When rocksalt-structured AlN with 12.5% of its cation sites taken by Li and 12.5% by P (0 GPa, Al36Li6P6N48 quasirandom supercell, single configuration) is calculated with r2SCAN+rVV10 (remark: the same calculation in HSE06 missed its lab check), the calculated band gap (counting any defect levels) is 2.26 eV. When a Ga atom (bonded to 4 O; 3.70 Å from the defect) at an O vacancy holding one H (charge -1; as H on metal; the missing O was bonded to 3 Ga; nearest metals Ga at 1.6 Å, Ga at 1.7 Å, Ga at 2.2 Å, Zn at 3.3 Å and Ga at 3.5 Å) in a-Ga-Zn-O (cation ratio Ga:Zn = 2:1) is calculated with r²SCAN (remark: such values missed their lab check; a learned potential made the glass; metals trap two of the electrons), the quadrupole coupling C_Q of ⁷¹Ga is 19.9 MHz and the field-gradient asymmetry η is 0.39. We ran ωB97M-V//r2SCAN+rVV10 on Ru(EtCp)2 adsorbed on bare MgO(100) (molecular adsorption, coverage 0.71 nm⁻²) (remark: not checked against measurements) and found that its adsorption energy (negative if bound) is -0.90 eV. When gaseous RhCl(CO)3 (name: tricarbonylchlororhodium) is calculated with binary-encounter-Bethe (BEB) theory on Hartree-Fock orbitals with an ωB97M-V threshold (remark: not checked against measurements), the total electron-impact ionization cross section at 10 eV is 0.0803 Å².